## SrMg [Pm-3m]
HSE06 hybrid DFT results
bulk modulus B_0: 20 GPa